First-principles data

formula; space group; theory; result
RhNi2MgB; P4/mmm; r2SCAN meta-GGA; "real permittivity ε′ at 633 nm -11; Im(ε) at 633 nm 21"
NpTlLiF6; P-31c; r2SCAN+U; "per-atom electron population of the occupied Tl(6s) states 1.9; VBM-referenced center of mass of the occupied Tl 6s partial DOS -2.42 eV; per-atom electron population of the occupied Tl(6p) states 0.3; VBM-referenced center of mass of the occupied Tl 6p partial DOS -3.99 eV; per-atom electron population of the occupied Np(6d) states 1.2; VBM-referenced center of mass of the occupied Np 6d partial DOS -4.47 eV"